Simulation summary

Compound; Space group; Case; Theory; Remark; Result
Ge₂La₂Se; R-3m; +0.75% shear strain between [0001] and [11-20]; PBEsol; without LO-TO splitting; maximum zone-center phonon frequency (no LO-TO splitting) 202 cm⁻¹
InIr₂Ta; I4/mmm; -; BLYP; -; volume per atom 17.3 A^3/atom